amorphous 2:3:1 indium-gallium-zinc oxide, O atom (bonded to 1 In, 2 Ga and 1 Zn at 1.91 to 2.22 Å), defect-free quenched configuration #7 | r2SCAN with semicore states (remark: such values missed their lab check; a learned potential made the glass; the sign means little, as η is near 1) | quadrupole coupling C_Q of ¹⁷O 2.74 MHz
a-InGaO (In:Ga = 3:1), O atom (bonded to 4 In at 2.10 to 2.46 Å), defect-free quenched configuration #5 | LAK on r2SCAN geometries (remark: such values missed their lab check; a learned potential made the glass) | quadrupole coupling C_Q of ¹⁷O -1.98 MHz
a-InZnO (In:Zn = 1:2), O atom (bonded to 2 In and 2 Zn; 3.29 Å from the defect) at an O vacancy (charge 0; the missing O was bonded to 3 Zn; nearest metals Zn at 1.5 Å, Zn at 1.7 Å, Zn at 1.7 Å, Zn at 2.9 Å and Zn at 3.2 Å) | r2SCAN meta-GGA (remark: such values missed their lab check; a learned potential made the glass) | quadrupole coupling C_Q of ¹⁷O -2.21 MHz | field-gradient asymmetry η 0.65
amorphous 5:1:6 indium-gallium-zinc oxide, O atom (bonded to 1 In and 3 Zn; 3.86 Å from the defect) at an O vacancy with one H 2.7 Å away (charge -1; as H on metal; the missing O was bonded to 1 In and 3 Zn; the metals nearest to the vacant site are Zn at 1.6 Å, Zn at 1.8 Å, In at 2.0 Å, Zn at 2.2 Å and Zn at 3.1 Å) | LAK on r2SCAN geometries (remark: such values missed their lab check; a learned potential made the glass; it may ionize in a larger cell; metals trap two of the electrons, and in HSE06 such forms are almost never as stable as charge +1) | quadrupole coupling C_Q of ¹⁷O 1.50 MHz
a-InGaO (In:Ga = 1:1), O atom (bonded to 1 In and 2 Ga; 2.51 Å from the defect) at interstitial H (charge +1; as a hydroxyl; nearest metals Ga at 2.5 Å, In at 2.6 Å, Ga at 2.6 Å, Ga at 2.7 Å and In at 2.8 Å) | r2SCAN meta-GGA (remark: such values missed their lab check; a learned potential made the glass; includes a lasting rearrangement of the glass) | quadrupole coupling C_Q of ¹⁷O 4.42 MHz | field-gradient asymmetry η 0.68
amorphous 2:1:3 indium-gallium-zinc oxide, O atom (bonded to 1 In and 3 Zn; 2.93 Å from the defect) at an O vacancy (charge 0; the missing O was bonded to 3 In and 1 Zn; nearest metals In at 1.9 Å, Zn at 2.3 Å, In at 2.4 Å, In at 2.5 Å and Zn at 2.8 Å) | LAK on r2SCAN geometries (remark: such values missed their lab check; a learned potential made the glass; it may ionize in a larger cell; the sign means little, as η is near 1) | quadrupole coupling C_Q of ¹⁷O -2.42 MHz
a-InZnO (In:Zn = 1:5), O atom (bonded to 4 Zn at 1.92 to 2.04 Å) (the higher in coupling of 2 such), defect-free quenched configuration #3 | LAK on r2SCAN geometries (remark: such values missed their lab check; a learned potential made the glass; the sign means little, as η is near 1) | quadrupole coupling C_Q of ¹⁷O -1.15 MHz
amorphous 1:3:2 indium-gallium-zinc oxide, O atom (bonded to 1 In and 3 Zn; 2.70 Å from the defect) at an O vacancy with one H 3.6 Å away (charge -1; as H on metal; the missing O was bonded to 1 Ga and 3 Zn; the metals nearest to the vacant site are Zn at 1.2 Å, Ga at 1.6 Å, Zn at 2.4 Å, Ga at 3.0 Å and Ga at 3.5 Å) | r2SCAN meta-GGA (remark: such values missed their lab check; a learned potential made the glass; metals trap two of the electrons, and in HSE06 such forms are almost never as stable as charge +1) | quadrupole coupling C_Q of ¹⁷O -1.85 MHz | field-gradient asymmetry η 0.70
a-GaZnO (Ga:Zn = 1:5), O atom (bonded to 4 Zn; 2.29 Å from the defect) at an O vacancy holding one H (charge +1; as H on metal; the missing O was bonded to 1 Ga and 3 Zn; nearest metals Ga at 1.7 Å, Zn at 2.0 Å, Zn at 2.3 Å, Zn at 2.4 Å and Zn at 3.4 Å) | HSE06 on r2SCAN geometries (remark: such values missed their lab check; a learned potential made the glass) | quadrupole coupling C_Q of ¹⁷O 2.62 MHz
amorphous In-Ga-Zn oxide (In:Ga:Zn = 3:2:1), O atom (bonded to 2 In and 1 Ga at 1.85 to 2.17 Å), defect-free, quenched sample 6 | r2SCAN with semicore states (remark: such values missed their lab check; a learned potential made the glass) | quadrupole coupling C_Q of ¹⁷O 5.03 MHz
underdense amorphous InGaZnO4 of density 5.24 g/cm³, O atom (bonded to 2 Ga and 1 Zn; 2.98 Å from the defect) at an O vacancy with one H 2.8 Å away (charge -1; as H on metal; the missing O was bonded to 2 Ga and 2 Zn; the metals nearest to the vacant site are Ga at 1.5 Å, Ga at 1.6 Å, Zn at 2.5 Å, Zn at 2.8 Å and Ga at 3.6 Å) | LAK on r2SCAN geometries (remark: such values missed their lab check; a learned potential made the glass; metals trap two of the electrons, and in HSE06 such forms are almost never as stable as charge +1) | quadrupole coupling C_Q of ¹⁷O 5.03 MHz
a-InZnO (In:Zn = 5:1), O atom (bonded to 3 In and 1 Zn; 3.60 Å from the defect) at an O vacancy (charge +2; the missing O was bonded to 4 In; nearest metals In at 2.1 Å, In at 2.4 Å, In at 2.6 Å, In at 3.1 Å and In at 3.1 Å) | r2SCAN meta-GGA (remark: such values missed their lab check; a learned potential made the glass) | quadrupole coupling C_Q of ¹⁷O 2.18 MHz | field-gradient asymmetry η 0.67
Ga2O3 (amorphous), O atom (bonded to 3 Ga; 3.31 Å from the defect) at an O vacancy holding one H (charge +1; as H on metal; the missing O was bonded to 3 Ga; nearest metals Ga at 1.7 Å, Ga at 2.1 Å, Ga at 2.3 Å, Ga at 3.3 Å and Ga at 3.3 Å) | LAK on r2SCAN geometries (remark: such values missed their lab check; a learned potential made the glass) | quadrupole coupling C_Q of ¹⁷O 5.36 MHz
a-InGaO (In:Ga = 1:5), O atom (bonded to 1 In and 2 Ga at 1.82 to 2.05 Å), defect-free quenched configuration #6 | LAK on r2SCAN geometries (remark: such values missed their lab check; a learned potential made the glass) | quadrupole coupling C_Q of ¹⁷O 4.92 MHz
amorphous In-Ga-Zn oxide (In:Ga:Zn = 4:1:1), O atom (bonded to 3 In and 1 Ga; 3.72 Å from the defect) at interstitial H (charge -1; as a hydroxyl; nearest metals In at 2.6 Å, In at 2.7 Å, In at 2.8 Å, Zn at 3.2 Å and In at 3.2 Å) | r2SCAN meta-GGA (remark: such values missed their lab check; a learned potential made the glass; it may ionize in a larger cell; metals trap two of the electrons, and in HSE06 such forms are almost never as stable as charge +1) | quadrupole coupling C_Q of ¹⁷O 1.93 MHz | field-gradient asymmetry η 0.73
a-InZnO (In:Zn = 1:1), O atom (bonded to 3 In and 1 Zn; 2.61 Å from the defect) at an O vacancy (charge +2; the missing O was bonded to 4 In; nearest metals In at 2.6 Å, In at 2.7 Å, In at 2.7 Å, In at 2.8 Å and Zn at 3.4 Å) | HSE06 on r2SCAN geometries (remark: such values missed their lab check; a learned potential made the glass; includes a lasting rearrangement of the glass) | quadrupole coupling C_Q of ¹⁷O -3.11 MHz
amorphous 1:2:1 indium-gallium-zinc oxide, O atom (bonded to 1 Ga and 2 Zn; 3.24 Å from the defect) at an O vacancy (charge 0; the missing O was bonded to 1 In and 2 Ga; nearest metals Ga at 1.6 Å, Ga at 1.6 Å, In at 2.9 Å, Ga at 3.1 Å and Zn at 3.1 Å) | LAK on r2SCAN geometries (remark: such values missed their lab check; a learned potential made the glass) | quadrupole coupling C_Q of ¹⁷O 4.16 MHz
amorphous 1:3:6 indium-gallium-zinc oxide, O atom (neighbours Ga at 1.82 Å (which has 4 O), Zn at 1.91 Å (4 O), In at 2.17 Å (5 O); 2.77 Å from the defect) at interstitial H (charge -1; as H on metal; nearest metals In at 1.8 Å, Zn at 1.9 Å, Zn at 2.5 Å, Zn at 3.0 Å and Zn at 3.0 Å) | HSE06 on r2SCAN geometries (remark: such values missed their lab check; a learned potential made the glass; usually not the lowest form at this charge) | quadrupole coupling C_Q of ¹⁷O 4.72 MHz | field-gradient asymmetry η 0.27
a-InGaO (In:Ga = 1:2), O atom (bonded to 3 In and 1 Ga; 3.77 Å from the defect) at interstitial H (charge +1; as a hydroxyl; nearest metals Ga at 2.5 Å, Ga at 2.6 Å, Ga at 2.8 Å, Ga at 2.9 Å and In at 3.1 Å) | LAK on r2SCAN geometries (remark: such values missed their lab check; a learned potential made the glass; includes a lasting rearrangement of the glass) | quadrupole coupling C_Q of ¹⁷O -1.23 MHz
a-GaZnO (Ga:Zn = 5:1), O atom (bonded to 2 Ga and 1 Zn at 1.84 to 1.97 Å), defect-free quenched configuration #5 | r2SCAN with semicore states (remark: such values missed their lab check; a learned potential made the glass) | quadrupole coupling C_Q of ¹⁷O 5.56 MHz
a-GaZnO (Ga:Zn = 1:2), O atom (bonded to 2 Ga and 1 Zn; 3.98 Å from the defect) at interstitial H (charge +1; as a hydroxyl; nearest metals Zn at 2.3 Å, Zn at 2.4 Å, Ga at 2.5 Å, Zn at 2.5 Å and Zn at 2.5 Å) | HSE06 on r2SCAN geometries (remark: such values missed their lab check; a learned potential made the glass) | quadrupole coupling C_Q of ¹⁷O 6.00 MHz
a-GaZnO (Ga:Zn = 1:1), O atom (neighbours Ga at 1.85 Å (which has 4 O), Ga at 1.89 Å (4 O), Ga at 1.98 Å (3 O); 3.07 Å from the defect) at an O vacancy (charge 0; the missing O was bonded to 1 Ga and 3 Zn; nearest metals Zn at 1.6 Å, Ga at 1.6 Å, Zn at 1.8 Å, Ga at 3.0 Å and Zn at 3.0 Å) | HSE06 on r2SCAN geometries (remark: such values missed their lab check; a learned potential made the glass) | quadrupole coupling C_Q of ¹⁷O 5.78 MHz | field-gradient asymmetry η 0.48
amorphous 1:4:1 indium-gallium-zinc oxide, O atom (bonded to 2 In and 1 Ga; 3.68 Å from the defect) at an O vacancy (charge 0; the missing O was bonded to 3 Ga; nearest metals Ga at 1.4 Å, Ga at 1.7 Å, Ga at 2.0 Å, Ga at 3.3 Å and Ga at 3.7 Å) | HSE06 on r2SCAN geometries (remark: such values missed their lab check; a learned potential made the glass; includes a lasting rearrangement of the glass; the sign means little, as η is near 1) | quadrupole coupling C_Q of ¹⁷O -3.43 MHz
a-InZnO (In:Zn = 2:1), O atom (bonded to 4 In; 3.10 Å from the defect) at an O vacancy (charge +2; the missing O was bonded to 3 In; nearest metals In at 2.0 Å, In at 2.3 Å, Zn at 3.3 Å, In at 3.3 Å and In at 3.6 Å) | LAK on r2SCAN geometries (remark: such values missed their lab check; a learned potential made the glass; the structure isn't a minimum in HSE06; includes a lasting rearrangement of the glass) | quadrupole coupling C_Q of ¹⁷O -1.88 MHz